DFT results

When Ir5Mo (space group Cmmm) is calculated with DFT-r2SCAN, the reflectance (450 nm) is 68 %, the reflectance (550 nm) is 70 %, the reflectance (633 nm) is 72 % and the reflectance (650 nm) is 72 %.
When As2CoCr (space group P-3m1) is calculated with DFT-r2SCAN, the reflectance (450 nm) is 40 %, the reflectance (550 nm) is 44 %, the reflectance (633 nm) is 45 % and the reflectance (650 nm) is 44 %.